crystal	space group	case	method	remark	result
ZrVAg	P4/nmm	Mo substituting for V, 1 in 8	r²SCAN	-	electronic density of states near the Fermi level (within about 0.4 eV) 0.834 states/eV per atom
Ti3InN2	P63/mmc	-	v2-sregTM	-	electronic density of states near the Fermi level (within about 0.4 eV) 0.523 states/eV per atom
LiNi2P2	I4/mmm	neutral phosphorus vacancy (V_P), periodic cell with 25 atoms	MS-PBEl	-	electronic density of states near the Fermi level (within about 0.4 eV) 0.525 states/eV per atom
Hf2Nb2In	I4/mmm	Ag substituting for In, 1 in 5	PBEsol	-	electronic density of states near the Fermi level (within about 0.4 eV) 0.898 states/eV per atom
CsRb2OsO4	I-4m2	osmium-site iridium (Ir_Os), substituted fraction x = 1/4	BEEF-vdW	-	electronic density of states near the Fermi level (within about 0.4 eV) 0.379 states/eV per atom; DOS spin polarization near E_F 70.85 %; total spin magnetic moment of the cell 5.001 μB; maximum spin magnetic moment on a single atom 1.214 μB
CuAu3In8	P422	-	HSE06	-	electronic density of states near the Fermi level (within about 0.4 eV) 0.305 states/eV per atom; formation energy referenced to the I4/mcm phases of AuIn2 and CuIn2 -5.530 meV per atom
ScHfSb	P4/nmm	-	BLYP	-	electronic density of states near the Fermi level (within about 0.4 eV) 0.836 states/eV per atom
Cr3Si-type Nb3Pt	-	-	r²SCAN	doubtful: differences from other cells or methods may come from unequal k-meshes, smearings or other settings	electronic density of states near the Fermi level (within about 0.4 eV) 1.070 states/eV per atom